Simulation summary

## Ta8W11SnBi (space group P4mm)
DFT (r2SCAN) results
cell volume per atom: 17.8 Å3/atom

## Si35C37 (space group P3m1)
hybrid DFT (HSE06) results
cell volume per atom: 10.1 Å3/atom